According to DFT-PBE, tetragonal MnPt6Ni5 (space group P4/mmm) (+2% biaxial strain in the (001) plane) (remark: doubtful) has a strain energy of 6.483 meV per atom.
According to PET-OMAD-S (machine-learned potential), Ag8SnSe6 (space group Pmn21) (+3.6% shear strain between [010] and [001]) has a strain energy of 0.977 meV per atom and a σ_shear of 0.399 GPa.
According to DFT-PBEsol, Sn3Ge3N8 (space group P-6) (+1% uniaxial strain along [1-100]) has a strain energy of 0.481 meV per atom and a uniaxial normal stress (compression negative) of 1.232 GPa.
At the PBE+D3 level, tetragonal LaOF (space group P4/nmm) (-3.6% uniaxial strain along [110]) shows a strain energy of 11.91 meV per atom and a uniaxial normal stress (compression negative) of -6.527 GPa.
At the DFT-PBE level, monoclinic CsH2AsO4 (space group P2_1/m) (-0.5% uniaxial strain along [100]) shows a strain energy of 0.138 meV per atom and a uniaxial normal stress (compression negative) of -0.324 GPa.
According to PET-MAD-S 1.6 (machine-learned potential), orthorhombic ordered TiSi0.5Ge0.5 (space group Pmmm) (+1.5% biaxial strain in the (001) plane) has a strain energy of 4.648 meV per atom and a direction-averaged in-plane stress σip (positive for tension) of 3.174 GPa.
According to PET-OMAD-S+D3(BJ) (machine-learned potential), trigonal Ga3AlP3Sb (space group P3m1) (-3% biaxial strain in the (10-10) plane) has a strain energy of 16.67 meV per atom and a direction-averaged in-plane stress σip (positive for tension) of -4.187 GPa.
At the DFT-r2SCAN level, hexagonal WSi2 (+2.25% biaxial strain in the (10-10) plane, other dimensions held) shows a strain energy of 23.78 meV per atom and a direction-averaged in-plane stress σip (positive for tension) of 12.07 GPa.
At the PET-OMat-S (machine-learned potential) level, orthorhombic ordered Zr0.5Ti0.5Si2 (space group F222) (+1.6% biaxial strain in the (010) plane) shows a strain energy of 8.345 meV per atom and a direction-averaged in-plane stress σip (positive for tension) of 5.155 GPa.
At the PET-OMAD-S (machine-learned potential) level, tetragonal MgPbBi2 (space group P4/mmm) (+2.4% biaxial strain in the (001) plane) shows a strain energy of 4.076 meV per atom and a direction-averaged in-plane stress σip (positive for tension) of 0.963 GPa.
According to PBEsol+D3(BJ)-ATM, InAs (+2.25% biaxial strain in the (110) plane) has a strain energy of 9.391 meV per atom and a direction-averaged in-plane stress σip (positive for tension) of 2.428 GPa.
At the SevenNet-l3i5 (machine-learned potential) level, monoclinic Ti3TaSi8 (space group Cm) (+3.6% uniaxial strain along [010], other dimensions held) shows a strain energy of 14.87 meV per atom and a uniaxial normal stress (compression negative) of 8.816 GPa.
At the SevenNet-l3i5 (machine-learned potential) level, monoclinic GeZrO4 (space group P2_1/m) (+2% uniaxial strain along [010], other dimensions held) shows a strain energy of 2.815 meV per atom and a uniaxial normal stress (compression negative) of 3.647 GPa.
According to DFT-PBEsol, monoclinic RuNiSi2 (space group P2_1) (-3.6% biaxial strain in the (001) plane, other dimensions held) (remark: doubtful) has a strain energy of 59.13 meV per atom.
At the CHGNet 0.3.0 (machine-learned potential) level, trigonal InAlNSb (space group P3m1) (+4.5% shear strain between [11-20] and [1-100]) shows a strain energy of 1.017 meV per atom and a σ_shear of 0.359 GPa.
According to PET-OMAD-S (machine-learned potential), tetragonal Li3SbO4 (space group I4/mmm) (+2.4% biaxial strain in the (001) plane, other dimensions held) has a strain energy of 10.10 meV per atom and a direction-averaged in-plane stress σip (positive for tension) of 6.900 GPa.
At the optB88-vdW level, monoclinic ordered Hf0.5Zr0.5Cl4 (space group P2) (+1.5% biaxial strain in the (001) plane, other dimensions held) shows a strain energy of 1.663 meV per atom and a direction-averaged in-plane stress σip (positive for tension) of 0.635 GPa.
According to rigid-ion Morse (force field), orthorhombic MgZn2O3 (space group Imm2) (+1% uniaxial strain along [010]) has a strain energy of 0.340 meV per atom and a uniaxial normal stress (compression negative) of 0.891 GPa.
According to CHGNet 0.3.0+D3(BJ) (machine-learned potential), ZrTiCl8 (space group P2) (+1% biaxial strain in the (001) plane) has a strain energy of 0.487 meV per atom and a direction-averaged in-plane stress σip (positive for tension) of 0.314 GPa.
At the DFT-PBEsol level, monoclinic Cu4BiAs3S4 (space group Pm) (-1.6% biaxial strain in the (001) plane) shows a strain energy of 3.871 meV per atom and a direction-averaged in-plane stress σip (positive for tension) of -1.800 GPa.
At the DFT-r2SCAN level, In2Ga2AsSb3 (space group Cm) (+1% biaxial strain in the (001) plane) shows a strain energy of 1.707 meV per atom and a direction-averaged in-plane stress σip (positive for tension) of 0.857 GPa.
At the GFN1-xTB (tight binding) level, rhombohedral ordered In0.5Ga0.5N (space group R3m) (-3.6% biaxial strain in the (0001) plane) shows a strain energy of 20.42 meV per atom and a direction-averaged in-plane stress σip (positive for tension) of -6.433 GPa.
At the MACE-MPA-0 (machine-learned potential) level, Pd3NiGe2Si2 (space group Pm) (-0.75% uniaxial strain along [100]) shows a strain energy of 0.354 meV per atom and a uniaxial normal stress (compression negative) of -1.008 GPa.
According to DFT (LDA), zinc-blende GaN (space group F-43m) (-1.5% uniaxial strain along [111]) has a strain energy of 2.938 meV per atom and a uniaxial normal stress (compression negative) of -5.660 GPa.
According to DFT (LDA), orthorhombic Ba2ZrTiO6 (space group Pmm2) (+2% biaxial strain in the (001) plane) has a strain energy of 11.19 meV per atom and a direction-averaged in-plane stress σip (positive for tension) of 6.723 GPa.
According to SevenNet-l3i5 (machine-learned potential), triclinic NaHZnP2O7 (space group P-1) (-3% uniaxial strain along [100]) has a strain energy of 2.148 meV per atom and a uniaxial normal stress (compression negative) of -2.068 GPa.
At the DFT-PBEsol level, tetragonal PbZrO3 (space group P4mm) (+1.5% biaxial strain in the (001) plane) shows a strain energy of 4.337 meV per atom and a direction-averaged in-plane stress σip (positive for tension) of 3.369 GPa.
At the PET-OMat-S (machine-learned potential) level, rhombohedral MgAl (space group R-3m) (+1.5% uniaxial strain along [1-100], other dimensions held) shows a strain energy of 1.124 meV per atom and a uniaxial normal stress (compression negative) of 1.275 GPa.
According to DFT-PBEsol, Pb2Sn2S3Se (space group Pm) (+1.5% shear strain between [010] and [100]) has a strain energy of 0.595 meV per atom and a σ_shear of 0.500 GPa.
At the rigid-ion Morse (force field) level, cuprite Cu2O (+1.5% uniaxial strain along [111]) shows a strain energy of 0.486 meV per atom and a uniaxial normal stress (compression negative) of 0.789 GPa.
At the GFN1-xTB (tight binding) level, rhombohedral Ga7N2P5 (space group R3m) (+1.5% biaxial strain in the (0001) plane) shows a strain energy of 4.266 meV per atom and a direction-averaged in-plane stress σip (positive for tension) of 2.228 GPa.
At the PET-OMat-S (machine-learned potential) level, WO2Cl (space group P4/mmm) (-0.8% biaxial strain in the (001) plane) shows a strain energy of 3.654 meV per atom and a direction-averaged in-plane stress σip (positive for tension) of -3.975 GPa.